Computed values

Within GGA-PBE, WAlN2 (space group P3m1) (remark: doubtful: it includes the strain energy of another functional's geometry) is found to have a formation enthalpy of -0.75 eV/atom.
ZrMoN2 (space group P-6m2) was studied in SevenNet-l3i5 (machine-learned potential), where its K0 equals 305 GPa.
Within HSE06@PBE, zinc-blende AlP (space group F-43m) is found to have a calculated electronic band gap of 2.31 eV. In experiments on it, the band gap is 2.45 eV (zincblende, 298 K, indirect).
HfWN2 (space group P-6m2) was studied in LDA, where its electronic DOS in a window of about ±0.2 eV centered on the Fermi energy equals 0.188 states/eV per atom and its average Fermi velocity equals 2.848 10⁵ m/s.